| crystal | space group | system | functional | remark | result | measured |
|---|---|---|---|---|---|---|
| Ca8In2Sn | C2/m | 119Sn Mössbauer spectrum | r²SCAN | - | quadrupole splitting (Sn) 0.71 mm/s; field gradient Vzz (Sn) -8.07 ×10²¹ V/m²; field gradient's asymmetry (Sn) 0.60 | - |
| Pt8AuB5 | C2/m | - | r²SCAN | - | field gradient Vzz (Au) -15.7 ×10²¹ V/m²; field gradient's asymmetry (Au) 0.42; quadrupole coupling size (Au) 207 MHz; highest NQR line (Au) 107 MHz | - |
| MnPd4Au | C2/m, #12 | - | r²SCAN | - | quadrupole coupling size (Au) 110 MHz; highest NQR line (Au) 56.4 MHz | - |
| Rb6I5 | C2/m, #12 | - | r2SCAN+rVV10 | - | hole mass (at 9° from the normal to the bc plane) 1.9 m_e; hole mass (at 9° from c) 4.6 m_e; hole mass (along b) 5.8 m_e | - |
| La2AlN3 | C2/c, #15 | - | r2SCAN + SOC | - | undoped conductivity over relaxation time (900 K) 4e-05 ×10¹⁸ per Ω m s | - |
| Ni2Pd2Pt5 | C2/m, #12 | - | r²SCAN | - | field gradient's asymmetry (Pd) 0.37 | - |
| Sc2CF2 | P-3m1, #164 | fluorine on the carbon site, in the growth that favours it most | r2SCAN+rVV10 with HSE06 band edges | further charges may be stable | formation energy with Fermi level in mid gap -0.86 eV | - |
| RuTaO4 | I41md | - | r²SCAN | - | Curie temperature 61 K; mean field temperature 107 K; Curie Weiss temperature 107 K; magnon bandwidth 111 meV; spin wave stiffness 89 meV Å²; exchange stiffness 0.53 pJ/m | - |
| HfCu2Au2 | R-3m, #166 | 197Au Mössbauer effect | r²SCAN | - | quadrupole splitting (Au) 0.48 mm/s; field gradient Vzz (Au) 4.56 ×10²¹ V/m²; field gradient's asymmetry (Au) 0.00 | - |
| TiAuIn | P6_3/mmc, #194 | 197Au Mössbauer effect | r²SCAN | - | quadrupole splitting (Au) -1.17 mm/s; field gradient Vzz (Au) -11.1 ×10²¹ V/m²; field gradient's asymmetry (Au) 0.00 | - |
| Sr3NiRu2O9 | P-3m1 | - | r²SCAN | - | Neel temperature 279 K; mean field temperature 463 K; Curie Weiss temperature -88 K; magnon bandwidth 200 meV; fastest magnon speed 16 km/s | - |
| ordered Ba1.5Sr1.5SbN | P6_3/mmc, #194 | p-type carriers | HSE06 + SOC | - | Seebeck coefficient at 300 K (doping 1e+21 per cm³) 29 μV/K | - |
| Nb2CoAl3 | P63/mmc | - | r2SCAN + SOC | - | magnetic anisotropy constant 0.31 MJ/m³; magnetic anisotropy energy 0.17 meV per magnetic atom | - |
| Au(111)/BiOBr monolayer junction | - | - | r2SCAN+rVV10 with HSE06 band edges | this method failed a lab check: a barrier's change between two contacts, against spectra | electron barrier -0.153 eV | - |
| titania-II | - | aluminum incorporated on the titanium sublattice, in the growth that favours it most | r2SCAN with HSE06 band edges | - | formation energy with Fermi level in mid gap 0.53 eV | - |
| lead molybdenum sulfide Chevrel phase (PbMo6S8) | - | - | r²SCAN | - | states at Fermi level 0.38 per eV per atom; unenhanced Sommerfeld coefficient 13.7 mJ/(mol K²) | Sommerfeld coefficient = 105 mJ/(mol K²) (Chevrel phase, approximate, normal state, specific heat) |
| Ag(100)/MoSe2 monolayer junction | - | - | r2SCAN+rVV10 | - | change of vacuum level on adding the sheet 0.082 eV | - |
| marcasite-type ruthenium ditelluride | Pnnm, #58 | fluorine incorporated on the tellurium sublattice | DD-RSH-CAM | - | transition level above valence band (0/-1) 0.23 eV; transition level below conduction band (0/-1) 0.72 eV | - |
| Ag2CdGeTe2Se2 | Fmm2, #42 | - | GW (G0W0 from HSE06) | - | computed band gap 0.80 eV | - |
| CsHgInI4 | P2_1/m, #11 | - | r2SCAN+rVV10 | - | quadrupole coupling size (Hg) 30.5 MHz; highest NQR line (Hg) 15.5 MHz | - |
| InP (indium(III) phosphide) | - | copper incorporated on the indium sublattice | HSE06 | further charges may be stable | transition level above valence band (-1/-2) 0.71 eV; transition level below conduction band (-1/-2) 0.70 eV | - |
| Sb(0001)/scheelite-structured CaMoO4(001) | - | - | r2SCAN+rVV10 | this method failed a lab check: a work of adhesion's change between two substrates | contact angle 72 degrees | - |
| NiGaS2 | I2_12_12_1, #24 | - | r²SCAN | - | rms displacement at 298 K (S, a) 0.090 Å; rms displacement at 298 K (S, b) 0.091 Å; rms displacement at 298 K (S, c) 0.089 Å | - |
| CrMnGaC | P-3m1, #164 | - | r2SCAN + SOC | - | orbital moments (spins along [0.50 1 −0.33], Cr) -0.009 μB; orbital moments (spins along [0.50 1 −0.33], Mn) 0.008 μB; orbital moments (spins along [0.50 1 0.12], Cr) 0.004 μB; orbital moments (spins along [0.50 1 0.12], Mn) 0.008 μB | - |
| FeRh5 | C2/m, #12 | - | r2SCAN + SOC | - | orbital moments (spins along [0.15 0 1], Fe) 0.069 μB; orbital moments (spins along [1 0 −0.45], Fe) 0.057 μB | - |
| Pr2NpO6 | Pnnm, #58 | - | r²SCAN | - | formation energy with spin-orbit coupling -3.423 eV/atom | - |
| stibnite antimony(III) sulfide | - | p-type carriers | r2SCAN + SOC | - | highest power factor over relaxation time (900 K) 39 ×10¹⁰ W/(m K² s) | - |
| Cu2HgSiTe3S | Cm, #8 | vacant sulfur site | HSE06 | - | transition level above valence band (0/-1) 0.69 eV; transition level below conduction band (0/-1) 0.09 eV; transition level above valence band (-1/-2) 0.78 eV; transition level below conduction band (-1/-2) 0.00 eV | - |
| K2HgSnSe4 | I-42m | - | r2SCAN+rVV10 | - | rms displacement along one axis at 0 K (K) 0.066 Å; rms displacement along one axis at 0 K (Hg) 0.046 Å; rms displacement along one axis at 0 K (Sn) 0.040 Å; rms displacement along one axis at 0 K (Se) 0.047 Å | - |
| BaAu2Se2 | I41/amd | 197Au Mössbauer spectrum | r2SCAN+rVV10 | - | quadrupole splitting (Au) -4.78 mm/s; field gradient Vzz (Au) -44.6 ×10²¹ V/m²; field gradient's asymmetry (Au) 0.26 | - |
| CsNaTiO3 | Cmcm | Ti on Na's site | r2SCAN with HSE06 band edges | - | transition level below conduction band (+2/+1) 1.13 eV | - |
| Bi2NiOsO8 | P-1, #2 | 189Os Mössbauer effect | r²SCAN | - | quadrupole coupling (Os) 13.26 mm/s; field gradient Vzz (Os) 18.6 ×10²¹ V/m²; field gradient's asymmetry (Os) 0.39 | - |